DFT results

crystal	case	theory	remark	shortest H–Si distance between the molecule and the surface (H in the molecule, Si in the surface) [angstrom]	h(Ru) of the precursor above the uppermost heavy atom of the unperturbed layer [angstrom]	q$_{Bader}$ of the adsorbed molecule [e]
amorphous SiO$_2$ with 4.1 OH/nm²	bis(cyclopentadienyl)ruthenium adsorbed on a full inhibitor layer of acetic acid (bound by AcOH + OH* → C2H3O2* + H2O; 3.4 per nm²), less one molecule per cell,, 1.45 nm² cell	r2SCAN+rVV10	one patch of a glass that a learned potential made; the slab has a lower form	3.01	0.1	0.01